Fe6GeSi in P4/mmm, -2% biaxial strain in the (001) plane / DFT-PBEsol / cell volume per atom: 11 A^3/atom